DFT results

Pb3MoO6 [Pnma, no. 62] by Meep, on r²SCAN with the gap of HSE06 → wire-grid polarization extinction ratio (PER) at 193 nm 42.1 dB, wire-grid pass-axis transmission (193 nm) 27 %